{"formula": "yttrium niobium oxide YNb2O6", "sg": "C2/m", "case": "(010) face, 5.7 Å thick", "xc": "HSE06", "electron work function [eV]": 3.12}
{"formula": "ZrIr2 intermetallic", "sg": "I41/amd", "case": "(001) face, 12.3 Å thick", "xc": "r²SCAN", "electron work function [eV]": 4.65}
{"formula": "LaFeSi2", "sg": "Cmcm", "case": "(100) surface, 8.2 Å film", "xc": "optB88-vdW", "remark": "doubtful", "electron work function [eV]": 3.20}
{"formula": "AuBi intermetallic", "case": "(001)-oriented film, ca. 12 Å thick, outermost gold exchanged for palladium", "xc": "HSE12s+SOC", "electron work function [eV]": 4.37}
{"formula": "TaCo3 intermetallic", "sg": "I4/mmm", "case": "(100) face, 9.0 Å thick", "xc": "r²SCAN", "remark": "doubtful", "electron work function [eV]": 4.40}
{"formula": "Nb4Sn3 intermetallic", "sg": "I4/mmm", "case": "(101) face, 7.0 Å thick", "xc": "rev-vdW-DF2", "electron work function [eV]": 3.91}
{"formula": "niobium molybdenum selenide NbMoSe4", "case": "free-standing 2D crystal", "xc": "PBEsol", "electron work function [eV]": 5.52}
{"formula": "scandium aluminum germanide Sc2Al3Ge2", "sg": "C2/m", "case": "(100) face, 14.4 Å thick", "xc": "LDA", "electron work function [eV]": 4.10}